crystal & symmetry & case & functional & remark & result \\
\hline
Ti2HfCN2 & P-3m1 & (10-10) surface, 10.6 Å film & LDA & - & workfunction 4.20 eV \\
WMoO6 & Pm & sheet, 1 layer & LDA & doubtful & CBM depth below vacuum 7.34 eV \\